Simulation summary

| crystal | symmetry | functional | result |
|---|---|---|---|
| hexagonal La2Cu2I | P-6m2 | r²SCAN+rVV10 | min. plasma freq. over all directions 0.83 eV; maximum plasma frequency over all directions 3.15 eV; r.m.s. velocity on the Fermi surface 3.40 10⁵ m/s; ρλ 25.4 10⁻¹⁶ Ω m²; ρλ along the best axis 17.7 10⁻¹⁶ Ω m²; ρλ along the worst axis 199.7 10⁻¹⁶ Ω m² |
| tetragonal CaNi2B2 | I4/mmm | r²SCAN | min. plasma freq. over all directions 4.79 eV; maximum plasma frequency over all directions 5.49 eV; r.m.s. velocity on the Fermi surface 5.81 10⁵ m/s; ρλ 10.6 10⁻¹⁶ Ω m²; ρλ along the best axis 9.4 10⁻¹⁶ Ω m²; ρλ along the worst axis 14.5 10⁻¹⁶ Ω m² |
| rhombohedral Hf5H3 | R-3m | r²SCAN | min. plasma freq. over all directions 0.69 eV; maximum plasma frequency over all directions 4.06 eV; ρλ 19.7 10⁻¹⁶ Ω m²; ρλ along the best axis 13.3 10⁻¹⁶ Ω m²; ρλ along the worst axis 398.9 10⁻¹⁶ Ω m²; r.m.s. velocity on the Fermi surface 4.05 10⁵ m/s |
| tetragonal KCu4Se3 | P4/mmm | r²SCAN | min. plasma freq. over all directions 1.26 eV; maximum plasma frequency over all directions 2.61 eV; r.m.s. velocity on the Fermi surface 3.18 10⁵ m/s; ρλ 32.2 10⁻¹⁶ Ω m²; ρλ along the best axis 23.8 10⁻¹⁶ Ω m²; ρλ along the worst axis 110.5 10⁻¹⁶ Ω m² |
| orthorhombic Lu2Ir2Be | Immm | GGA-PBEsol | min. plasma freq. over all directions 3.24 eV; maximum plasma frequency over all directions 5.48 eV; r.m.s. velocity on the Fermi surface 5.62 10⁵ m/s; ρλ 17.3 10⁻¹⁶ Ω m²; ρλ along the best axis 10.9 10⁻¹⁶ Ω m²; ρλ along the worst axis 24.8 10⁻¹⁶ Ω m² |
| hexagonal Ca3Pt2AuAs3 | P-6m2 | GGA-PBEsol | min. plasma freq. over all directions 1.03 eV; maximum plasma frequency over all directions 5.03 eV; r.m.s. velocity on the Fermi surface 5.05 10⁵ m/s; ρλ 19.0 10⁻¹⁶ Ω m²; ρλ along the best axis 13.6 10⁻¹⁶ Ω m²; ρλ along the worst axis 87.3 10⁻¹⁶ Ω m² |
| orthorhombic ThPd2 | Cmcm | r²SCAN | min. plasma freq. over all directions 3.09 eV; maximum plasma frequency over all directions 4.83 eV; r.m.s. velocity on the Fermi surface 4.88 10⁵ m/s; ρλ 14.9 10⁻¹⁶ Ω m²; ρλ along the best axis 11.5 10⁻¹⁶ Ω m²; ρλ along the worst axis 27.3 10⁻¹⁶ Ω m² |
| tetragonal Hf2Pb | I4/mmm | GGA-PBEsol | min. plasma freq. over all directions 3.39 eV; maximum plasma frequency over all directions 5.19 eV; r.m.s. velocity on the Fermi surface 5.61 10⁵ m/s; ρλ 15.5 10⁻¹⁶ Ω m²; ρλ along the best axis 12.4 10⁻¹⁶ Ω m²; ρλ along the worst axis 30.4 10⁻¹⁶ Ω m² |
| orthorhombic SrPb2AuO6 | Cmmm | r²SCAN | min. plasma freq. over all directions 1.11 eV; maximum plasma frequency over all directions 3.08 eV; r.m.s. velocity on the Fermi surface 4.75 10⁵ m/s; ρλ 45.9 10⁻¹⁶ Ω m²; ρλ along the best axis 24.5 10⁻¹⁶ Ω m²; ρλ along the worst axis 192.8 10⁻¹⁶ Ω m² |
| SrRu2Si2 | I4/mmm | r²SCAN | min. plasma freq. over all directions 2.64 eV; maximum plasma frequency over all directions 3.11 eV; r.m.s. velocity on the Fermi surface 4.16 10⁵ m/s; ρλ 25.4 10⁻¹⁶ Ω m²; ρλ along the best axis 22.9 10⁻¹⁶ Ω m²; ρλ along the worst axis 32.9 10⁻¹⁶ Ω m² |
| cubic ScNi | Pm-3m | GGA-PBE | min. plasma freq. over all directions 6.26 eV; maximum plasma frequency over all directions 6.26 eV; r.m.s. velocity on the Fermi surface 5.81 10⁵ m/s; ρλ 7.3 10⁻¹⁶ Ω m²; ρλ along the best axis 7.3 10⁻¹⁶ Ω m²; ρλ along the worst axis 7.3 10⁻¹⁶ Ω m² |
| CaMgPd | Pnma | r²SCAN | min. plasma freq. over all directions 4.12 eV; maximum plasma frequency over all directions 4.75 eV; r.m.s. velocity on the Fermi surface 6.56 10⁵ m/s; ρλ 16.9 10⁻¹⁶ Ω m²; ρλ along the best axis 15.2 10⁻¹⁶ Ω m²; ρλ along the worst axis 19.7 10⁻¹⁶ Ω m² |
| orthorhombic NaYSi2 | Amm2 | r²SCAN | min. plasma freq. over all directions 1.61 eV; maximum plasma frequency over all directions 2.37 eV; r.m.s. velocity on the Fermi surface 4.26 10⁵ m/s; ρλ 60.6 10⁻¹⁶ Ω m²; ρλ along the best axis 42.1 10⁻¹⁶ Ω m²; ρλ along the worst axis 81.8 10⁻¹⁶ Ω m² |
| hexagonal Ba4CdSi6 | P-6m2 | GGA-PBE | min. plasma freq. over all directions 1.65 eV; maximum plasma frequency over all directions 2.33 eV; r.m.s. velocity on the Fermi surface 3.34 10⁵ m/s; ρλ 47.6 10⁻¹⁶ Ω m²; ρλ along the best axis 31.4 10⁻¹⁶ Ω m²; ρλ along the worst axis 64.2 10⁻¹⁶ Ω m² |
| orthorhombic CaPdAl | Cmcm | r²SCAN | min. plasma freq. over all directions 3.05 eV; maximum plasma frequency over all directions 6.81 eV; r.m.s. velocity on the Fermi surface 7.05 10⁵ m/s; ρλ 14.3 10⁻¹⁶ Ω m²; ρλ along the best axis 9.0 10⁻¹⁶ Ω m²; ρλ along the worst axis 31.6 10⁻¹⁶ Ω m² |
| tetragonal Ca2AuIn | P4/mmm | r²SCAN | min. plasma freq. over all directions 4.86 eV; maximum plasma frequency over all directions 5.90 eV; r.m.s. velocity on the Fermi surface 7.36 10⁵ m/s; ρλ 13.0 10⁻¹⁶ Ω m²; ρλ along the best axis 12.3 10⁻¹⁶ Ω m²; ρλ along the worst axis 14.9 10⁻¹⁶ Ω m² |
| orthorhombic Lu2Rh2Pb | Cmmm | GGA-PBEsol | min. plasma freq. over all directions 4.47 eV; maximum plasma frequency over all directions 5.31 eV; r.m.s. velocity on the Fermi surface 5.70 10⁵ m/s; ρλ 12.6 10⁻¹⁶ Ω m²; ρλ along the best axis 11.5 10⁻¹⁶ Ω m²; ρλ along the worst axis 13.8 10⁻¹⁶ Ω m² |
| tetragonal Ni2MnGa | I4/mmm | r²SCAN | min. plasma freq. over all directions 6.07 eV; maximum plasma frequency over all directions 7.90 eV; r.m.s. velocity on the Fermi surface 7.69 10⁵ m/s; ρλ 8.9 10⁻¹⁶ Ω m²; ρλ along the best axis 5.7 10⁻¹⁶ Ω m²; ρλ along the worst axis 12.5 10⁻¹⁶ Ω m² |
| orthorhombic YPt2Si | Pnma | GGA-PBE | min. plasma freq. over all directions 2.25 eV; maximum plasma frequency over all directions 3.09 eV; r.m.s. velocity on the Fermi surface 3.59 10⁵ m/s; ρλ 23.9 10⁻¹⁶ Ω m²; ρλ along the best axis 20.4 10⁻¹⁶ Ω m²; ρλ along the worst axis 36.7 10⁻¹⁶ Ω m² |
| orthorhombic NaAg2Sb | Cmcm | r²SCAN | min. plasma freq. over all directions 1.40 eV; maximum plasma frequency over all directions 4.77 eV; r.m.s. velocity on the Fermi surface 6.24 10⁵ m/s; ρλ 23.2 10⁻¹⁶ Ω m²; ρλ along the best axis 14.2 10⁻¹⁶ Ω m²; ρλ along the worst axis 118.7 10⁻¹⁶ Ω m² |
| rhombohedral Cs3Zr4Se8 | R3m | GGA-PBEsol | min. plasma freq. over all directions 0.21 eV; maximum plasma frequency over all directions 3.68 eV; r.m.s. velocity on the Fermi surface 5.01 10⁵ m/s; ρλ 28.0 10⁻¹⁶ Ω m²; ρλ along the best axis 18.7 10⁻¹⁶ Ω m²; current spin polarization (I_maj − I_min)/(I_maj + I_min) 0.0 % |
| YbPtGa2 | Cmcm | r²SCAN | min. plasma freq. over all directions 3.78 eV; maximum plasma frequency over all directions 4.37 eV; r.m.s. velocity on the Fermi surface 3.70 10⁵ m/s; ρλ 11.4 10⁻¹⁶ Ω m²; ρλ along the best axis 10.1 10⁻¹⁶ Ω m²; ρλ along the worst axis 12.7 10⁻¹⁶ Ω m² |
| rhombohedral K2Ag2Cd | R-3m | r²SCAN | min. plasma freq. over all directions 3.14 eV; maximum plasma frequency over all directions 5.39 eV; r.m.s. velocity on the Fermi surface 8.73 10⁵ m/s; ρλ 19.9 10⁻¹⁶ Ω m²; ρλ along the best axis 16.5 10⁻¹⁶ Ω m²; ρλ along the worst axis 33.8 10⁻¹⁶ Ω m² |
| orthorhombic Sr3Al2Ge2 | Immm | r²SCAN | min. plasma freq. over all directions 0.72 eV; maximum plasma frequency over all directions 2.95 eV; r.m.s. velocity on the Fermi surface 4.63 10⁵ m/s; ρλ 44.3 10⁻¹⁶ Ω m²; ρλ along the best axis 25.3 10⁻¹⁶ Ω m²; ρλ along the worst axis 462.1 10⁻¹⁶ Ω m² |
| L12 LaPd3 | Pm-3m | r²SCAN | min. plasma freq. over all directions 4.64 eV; maximum plasma frequency over all directions 4.64 eV; r.m.s. velocity on the Fermi surface 8.16 10⁵ m/s; ρλ 18.9 10⁻¹⁶ Ω m²; ρλ along the best axis 18.9 10⁻¹⁶ Ω m²; ρλ along the worst axis 18.9 10⁻¹⁶ Ω m² |
| tetragonal LiRuAs | P4/nmm | r²SCAN+rVV10 | min. plasma freq. over all directions 1.08 eV; maximum plasma frequency over all directions 3.83 eV; r.m.s. velocity on the Fermi surface 4.47 10⁵ m/s; ρλ 22.7 10⁻¹⁶ Ω m²; ρλ along the best axis 15.7 10⁻¹⁶ Ω m²; ρλ along the worst axis 212.6 10⁻¹⁶ Ω m² |
| NiSb2 | Pa-3 | r²SCAN | min. plasma freq. over all directions 2.69 eV; maximum plasma frequency over all directions 2.69 eV; r.m.s. velocity on the Fermi surface 4.40 10⁵ m/s; ρλ 31.6 10⁻¹⁶ Ω m²; ρλ along the best axis 31.6 10⁻¹⁶ Ω m²; ρλ along the worst axis 31.6 10⁻¹⁶ Ω m² |
| LaIrB | P21/c | GGA-PBE | min. plasma freq. over all directions 1.51 eV; maximum plasma frequency over all directions 2.21 eV; r.m.s. velocity on the Fermi surface 3.20 10⁵ m/s; ρλ 43.4 10⁻¹⁶ Ω m²; ρλ along the best axis 36.3 10⁻¹⁶ Ω m²; ρλ along the worst axis 62.0 10⁻¹⁶ Ω m² |
| orthorhombic LuGe | Cmcm | r²SCAN | min. plasma freq. over all directions 2.33 eV; maximum plasma frequency over all directions 6.23 eV; r.m.s. velocity on the Fermi surface 6.23 10⁵ m/s; ρλ 17.1 10⁻¹⁶ Ω m²; ρλ along the best axis 7.9 10⁻¹⁶ Ω m²; ρλ along the worst axis 59.6 10⁻¹⁶ Ω m² |